Calculated properties

Task: estimate the DFT (PBEsol) result for the band of the S-H stretch of SH bonded to Hf (one mode per cell) at the reacting site after the step O-HfCl3* + H2S → O-HfCl2(SH)* + HCl (earlier: HfCl4 binds at O-H and loses Cl as HCl) on hydroxylated (101) face of α-cristobalite SiO$_{2}$ with 4.9 OH nm⁻² present as single silanols (slab model with a cell area of 1.6 nm²) (remark: such values missed their lab check in r2SCAN+rVV10; the product may have lower forms).
Answer: ω$_{harm}$ 2589 1/cm

Task: estimate the r²SCAN+rVV10 result for the band of the scissor of NH2 bonded to Al (6 modes per cell) on AlN(10$\bar{1}$0) with 1 ML NH$_{2}$ atop surface Al and 1 ML H atop surface N (one per site) (slab model with a cell area of 0.9 nm²).
Answer: mean harmonic wavenumber weighted by IR intensity 1560 1/cm and ω$_{harm}$ (D in place of H) 1154 1/cm

Task: estimate the r²SCAN+rVV10 result for the band of the skeletal bend at Hf bonded to seven O (mixed with the Hf-O stretch of O bonded to C and Hf; antisymmetric Hf-O stretch of O bonded to C and two Hf; one mode per cell) at the reacting site after the step O-H* + Hf(OMe)4 → O-Hf(OMe)3* + MeOH on hydroxylated monoclinic HfO$_{2}$($\bar{1}$11) with terminal and bridging OH densities of 2.3 and 2.3 nm⁻² respectively (slab model with a cell area of 1.3 nm²) (remark: such values missed their lab check in r2SCAN+rVV10; the product may have lower forms; less sure, as it couples to atoms that were held).
Answer: ω$_{harm}$ 469 1/cm and ω$_{harm}$ (D in place of H) 452 1/cm

Q: What does r²SCAN+rVV10 give for the band of the twist of CH2 bonded to C and Si (mixed with the rock of CH3 bonded to C; the higher in wavenumber of 2 such; one mode per cell) at the reacting site after the step N-H* + Si(nPr)Cl3 → N-Si(nPr)Cl2* + HCl on β-Si$_{3}$N$_{4}$(0001) with 6.0 NH$_{2}$/nm² and 6.0 NH/nm² (slab model with a cell area of 1.5 nm²) (remark: such values missed their lab check in r2SCAN+rVV10; the product may have lower forms)?
A: The ω$_{harm}$ is 1227 1/cm and the ω$_{harm}$ (D in place of H) is 1000 1/cm.

Q: What does HSE06 at r²SCAN's lattice give for a vacancy of N next to interstitial H in Si2N2O (Cmc21) (charge -2, C1 symmetry, local vibrational mode: the only one, mainly a stretch of Si-H)?
A: The harmonic vibrational wavenumber is 1790 1/cm.

Q: What does r²SCAN+rVV10 give for the band of the antisymmetric Si-H stretch of SiH3 bonded to Si (4 modes per cell) at the reacting site after the step Si2H6(g) → SiH3* + SiH3* (at the two atoms of one dimer (bare Si and bare Si)) on otherwise H-covered Si(001)-2×1 (2.4 nm² cell) (remark: the product may have lower forms)?
A: The mean harmonic wavenumber weighted by IR intensity is 2210 1/cm, the Morse-estimated fundamental ν$_{01}$ is 2133 1/cm and the ω$_{harm}$ (D in place of H) is 1597 1/cm.

Q: What does DFT (PBEsol) give for the band of the skeletal bend at N bonded to two C and Hf (mixed with the skeletal bend at Hf bonded to three N and O; rock of CH3 bonded to C; 2 modes per cell) at the reacting site after the step O-H* + Hf(NEtMe)4 → O-Hf(NEtMe)3* + HNEtMe on dimerized Ge(100)-(2×1) slab with one Ge–OH and one Ge–H bond per dimer (all Ge–OH on the same side of the row) (slab model with a cell area of 1.3 nm²) (remark: the product may have lower forms)?
A: The mean harmonic wavenumber weighted by IR intensity is 429 1/cm.

Task: estimate the rev-vdW-DF2 result for the band of the C-H stretch of CH bonded to three Si (one mode per cell) at the reacting site before the step H* + H* → H2(g) (at an atom of a step's edge and the lower terrace's nearest (C-H and Si-H); with very narrow terraces) on H-covered 4H-SiC(0001) with bilayer steps (2.6 nm² cell).
Answer: ω$_{harm}$ 2925 1/cm